Computed values

Q: What does LDA give for MgHgZn2Te2Se2 [P1]?
A: The me* is 0.07 m_e.

Task: estimate the r2SCAN result for neutral Ni_Sc (13-fold site) in Sc6NiGa2 [P-62m] (supercell of 27 atoms) (remark: doubtful).
Answer: density of states N(E) averaged over approximately EF ± 0.4 eV 0.777 states/eV per atom, spin polarization ratio near the Fermi energy 31.00 %, net μ_spin per cell 6.917 Bohr magnetons and largest atomic spin magnetic moment 0.390 Bohr magnetons

Q: What does PBEsol give for a slab model of the (0001) surface of AcAt3 (t ≈ 12 Å, outermost At atoms replaced with Br)?
A: The VBM depth below vacuum is 5.22 eV.

Task: estimate the PET-OMat-S (machine-learned potential) result for P_Te (site 5 of 5) in Cd4Hg2SeTe5 [P3m1] (on 1 of 15 sublattice sites).
Answer: energy of substitution 0.97 eV

Q: What does HSE06+D3 give for a 2D form of HfSnS4 [C2/c] (number of layers: 2)?
A: The mean nearest-neighbor separation is 2.517 Å, the distance between the outermost atomic planes is 9.045 Å and the average layer spacing d_avg is 6.133 Å.

Task: estimate the r2SCAN result for Pb3TeSeBr2 [P-1].
Answer: V/N 36.6 A^3/atom

Q: What does PBEsol give for Rh4Al [I4/m]?
A: The density of states N(E) averaged over approximately EF ± 0.4 eV is 0.952 states/eV per atom, the polycrystalline shear modulus in the Voigt-Reuss-Hill approximation is 118.1 GPa, the Hill-averaged Young's modulus is 306.7 GPa, the c11 is 375.4 GPa, the c12 is 191.6 GPa and the c13 is 199.2 GPa.

Task: estimate the HISS result for the (001) surface of VNbO4 [I41/a] (7.6 Å film).
Answer: VBM depth below vacuum 7.22 eV

Q: What does SevenNet-l3i5 (machine-learned potential) give for Sb_S (site 3 of 4) in Zn8S4Se3Te [P3m1] (on 1 of 12 sublattice sites)?
A: The energy of substitution is 2.37 eV.

Q: What does LDA give for InGa3Te2Se2 [Cm] (remark: doubtful: it includes the strain energy of another functional's geometry)?
A: The E_form is -0.37 eV per atom.

Task: estimate the MS2 result for a SrSnS2(010) slab [Cm] (5.9 Å thick film).
Answer: VBM depth below vacuum 3.86 eV

Task: estimate the vdW-DF result for neutral Se_Cu in a sheet of Cu2Sb2Se5 (36-atom host supercell, chemical potentials taken from the elemental phases) (remark: doubtful: it includes the strain energy of another functional's geometry).
Answer: ΔEf 0.54 eV

Q: What does PBEsol give for a slab model of the (10-10) surface of YbZnPb (thickness ≈ 8 Å) (remark: doubtful)?
A: The density of states N(E) averaged over approximately EF ± 0.2 eV is 2.189 states/eV per atom.

Q: What does r2SCAN+rVV10 give for neutral v_Zn in Sc2ZnAl3 [Pmm2] (36-atom host supercell, chemical potentials taken from the elemental phases) (remark: doubtful: it includes the strain energy of another functional's geometry)?
A: The ΔEf is 1.79 eV.

Task: estimate the r2SCAN result for neutral H_i in GaB4P5 [R3m] (supercell of 30 atoms).
Answer: largest displacement of a host atom 0.226 Å

Q: What does r2SCAN+SOC give for neutral v_Rh (next to 8 Rh and 4 Ti) in TiRh5Zn2 [I4/mmm] (32-atom host supercell, chemical potentials taken from the elemental phases) (remark: doubtful: it includes the strain energy of another functional's geometry)?
A: The ΔEf is 2.83 eV.

Task: estimate the PBEsol result for an Au8Al(100) slab [C2/m] (4.4 Å thick film) (remark: doubtful).
Answer: density of states N(E) averaged over approximately EF ± 0.2 eV 0.346 states/eV per atom

Task: estimate the r2SCAN+SOC result for a WB2(11-20) slab [R-3m] (11.7 Å thick film).
Answer: work function φ 4.47 eV

Task: estimate the HISS+SOC result for a BaPt2GeBi(010) slab [P21/m] (7.0 Å thick film) (remark: doubtful: it includes the strain energy of another functional's geometry).
Answer: surface energy σ 0.70 J m⁻²

Q: What does PBEsol give for CsSnBi [P63mc]?
A: The E_form is -0.30 eV per atom.

Task: estimate the PBEsol result for Hf2NiGeSi [C2/m].
Answer: Debye temperature derived from elastic moduli 369.9 K

Task: estimate the HSE06 result for MgLi2SiSe3S [Cm].
Answer: ΔE_mix vs. I-42m MgLi2SiS4 and I-42m MgLi2SiSe4 3.120 meV/atom

Task: estimate the PBEsol result for MnFe3Co [Cm] (remark: without LO-TO splitting).
Answer: ω_max(Γ) 314 cm^-1

Q: What does PBEsol give for La5Ag4Cu [P4/mmm]?
A: The density of states N(E) averaged over approximately EF ± 0.4 eV is 1.071 states/eV per atom.

Q: What does TM give for NaRhSe2 [R-3m]?
A: The me* is 0.29 m_e.

Task: estimate the r2SCAN result for a slab model of the (110) surface of VO2 (thickness ≈ 13 Å).
Answer: density of states N(E) averaged over approximately EF ± 0.2 eV 0.267 states/eV per atom, spin polarization ratio near the Fermi energy 100 % and largest atomic spin magnetic moment 1.086 Bohr magnetons

Task: estimate the SCAN result for Bi substituting for Si in KYSiS4 [P21] (1 in 4).
Answer: net μ_spin per cell 1 Bohr magnetons and largest atomic spin magnetic moment 0.256 Bohr magnetons

Q: What does HSE06 give for Al_In (site 1 of 2) in YZnIn6 [P4/mmm] (on 1 of 24 sublattice sites) (remark: doubtful: it includes the strain energy of another functional's geometry)?
A: The energy of substitution is 0.31 eV.

Task: estimate the HSE06 result for Ca_Lu in Lu2MnSe4 [I41/amd] (on 1 of 8 sublattice sites).
Answer: calculated largest Eg near the Fermi energy 1.469 eV, calculated energy gap between occupied and unoccupied states 0.000 eV, net μ_spin per cell 19 Bohr magnetons and largest atomic spin magnetic moment 4.440 Bohr magnetons

Task: estimate the HSE06 result for the (001) surface of PuTe2 [P4/nmm] (8.7 Å film).
Answer: magnetization M 1.66 μB per atom

Q: What does PET-MAD-S 1.6 (machine-learned potential) give for neutral Al_I (next to 5 La) in La3Al2I2 [P-1] (28-atom host supercell, chemical potentials taken from the elemental phases)?
A: The ΔEf is 4.29 eV.

Task: estimate the LDA result for a sheet of InGaTe2 (remark: doubtful).
Answer: E_vac − E_CBM 4.16 eV